Calculated properties

Y5Bi3 in P6_3/mcm, No. 193 by DFT (r2SCAN) => formation energy per atom -0.9 eV/atom
CuSe3Br in Pmna, No. 53 by DFT (PBE) => formation energy per atom -0.1 eV/atom
CeEu2AuO6 in P-1, No. 2 by DFT (r2SCAN) => formation energy per atom -2.7 eV/atom
Sm2Tc2O6N in I4_1md, No. 109 by DFT (r2SCAN) => formation energy per atom -2.4 eV/atom
BaCa2Au2As2 in Immm, No. 71, treated as non-magnetic by DFT (PBE) => formation energy per atom -0.9 eV/atom
TaB4 in P63/mmc by DFT (r2SCAN) => formation energy per atom -0.3 eV/atom
BaSiOS2 in Ama2, No. 40 by r²SCAN+rVV10 => formation energy per atom -2.2 eV/atom
Ba2IrSi5 in Amm2, No. 38 by DFT (PBE) => formation energy per atom -0.5 eV/atom